Crystal; Space group; System; Functional; Remark; Result
a-In–Ga–Zn–O with cation ratio In:Ga:Zn = 1:4:1; -; O atom (bonded to 2 Ga and 1 Zn at 1.78 to 2.22 Å), pristine structure from quench run 5; HSE06 on r2SCAN geometries; "such values missed their lab check; a learned potential made the glass"; ¹⁷O NMR quadrupolar coupling parameter C_Q 5.29 MHz
a-InZnO (In:Zn = 1:5); -; O atom (of those within 4 Å) whose 1s level changes most at an O vacancy holding two H (charge 0); r2SCAN; "such values missed their lab check; a learned potential made the glass"; "6-site mean of the magnitude of C_Q = eQV_zz/h for O-17 3.72 MHz; ¹⁷O NMR quadrupolar coupling magnitude abs(C_Q), lowest of 6 sites 2.27 MHz; ¹⁷O C_Q magnitude (max of 6 sites) 4.73 MHz; 1σ variation over 6 sites in the unsigned ¹⁷O NMR quadrupolar coupling C_Q 1.06 MHz"
aluminum in place of an tungsten atom in amorphous W64B20N16; -; arithmetic mean over sites; r2SCAN; "not checked against measurements; a learned potential made the glass; only 2 sites gave a value; sites were chosen for an easy hop of the host's atom"; dopant–vacancy pair binding energy, adjacent W vacancy, positive if attractive 0.13 eV
a single Cu adatom at an A step (with a square microfacet) of Zn(0001); -; -; RPBE; the adatom is metastable, as it's lower once it enters or rearranges the surface; E(step foot) − E(terrace) -0.969 eV
a Si vacancy near the interface of SiO2 on Si(111); -; 7.8 Å into the Si from interface 2, at a site bonded to 4 Si, Fermi level at the VBM of Si, against Si; HSE06; "one site in one model; a nearby site is lower; a lower state of another sort isn't counted; not checked against measurements"; "defect formation energy E_f for q = 0 4.10 eV; defect formation energy E_f for q = -1 4.90 eV"
amorphous Ga-Zn oxide (Ga:Zn = 5:1); -; "O atom (bonded to 2 Ga and 1 Zn; 2.41 Å from the defect) at an O vacancy holding two H (charge +2; as one H on metal and a hydroxyl; the missing O was bonded to 3 Ga; nearest metals Ga at 1.9 Å, Ga at 2.0 Å, Ga at 2.1 Å, Zn at 3.0 Å and Ga at 3.1 Å)"; HSE06 on r2SCAN geometries; "such values missed their lab check; a learned potential made the glass"; ¹⁷O NMR quadrupolar coupling parameter C_Q 5.51 MHz
interfacial N dangling bond backed by two Ga and one Al, with F added, in Si3N4 on the polar faces of Al0.25Ga0.75N; -; interface 2 (Si3N4 on N-polar Al0.25Ga0.75N(000-1)), 1.1 Å into the Al0.25Ga0.75N; TASK; "one site in one model; a metastable level in HSE06; a lower structure may be missing; involves a charge at which the stack's own anions bond to each other; the carrier is trapped on other atoms nearby; the same calculation in HSE06 missed its lab check"; "thermodynamic charge-state transition energy (+4/+2) from the valence band top of Al0.25Ga0.75N 0.36 eV; thermodynamic charge-state transition energy (+2/+1) from the valence band top of Al0.25Ga0.75N 1.11 eV; thermodynamic charge-state transition energy (+2/0) from the valence band top of Al0.25Ga0.75N 1.00 eV"
diffusion of the pair of substitutional P and a vacancy on Al sites along the Σ5 (310)[001] symmetric tilt grain boundary in θ-CuAl2; -; -; r2SCAN; not checked against measurements; "energy barrier to migration along [001] 1.63 eV; energy barrier to migration along [1-30] 2.25 eV; lowest-direction migration energy relative to bulk 0.71 eV; migration barrier in the easiest direction minus the bulk's, plus the segregation energy -0.68 eV"
baddeleyite (ZrO2); -; Sc replacing Zr complexed with an O-site vacancy, charge +2, spin 1/2, on the O site with 3 Zr at a mean 2.09 Å, about C1 symmetry, nucleus: O with 3 Zr at 2.05 to 2.22 Å, 2.59 Å from the atom with the most spin; HSE06; -; "isotropic part of the ¹⁷O hyperfine tensor -17.5 MHz; ¹⁷O anisotropic hfi parameter (A∥ − a)/2 -14.6 MHz; ¹⁷O C_Q -1.73 MHz; η_EFG 0.79; N↑ − N↓ in the atom's Voronoi cell 0.085 electrons; l = 0 projected spin population in the atom's PAW sphere 0.003 electrons"
As2Se3; C2/m, No. 12; interstitial Ta, optimal growth conditions for doping, Ta at -2.43 eV on a chemical-potential scale where the pure element is 0; r2SCAN+rVV10 with HSE06 band edges; "a lower state may be missing; the guest may have taken a host atom's site; not checked against measurements"; E_form (E_F at midgap) 2.14 eV
Sr-doped antipolar orthorhombic Pbca HfO2 with 6.25% Sr on the cation sites and 3.12% charge-compensating O vacancies on the O sites; -; ε_xx = ε_yy = 0% referred to the polar phase's (111) plane, this phase's own lowest-energy orientation, one SQS realization, Hf30Sr2O62; r2SCAN+rVV10; -; "mean Sr charge state from Bader partitioning, positive for electron loss 1.60 e; mean Hf charge state from Bader partitioning, positive for electron loss 2.72 e; mean O charge state from Bader partitioning, positive for electron loss -1.37 e"
the reaction HCOOH* → CHOH* + O* on Rh(211) precovered with 2.8 CH2CHCH2 per nm²; -; 1.07 nm² cell; RPBE//rev-vdW-DF2; "the barrier may be too high, as the path starts above the reactants' lowest state; the layer rearranges into a higher form than its reference, and a lower one may exist"; "apparent activation barrier, referenced to the gas-phase reactant 1.92 eV; ΔE_a,app (covered − clean), with gas-phase reference states 1.15 eV"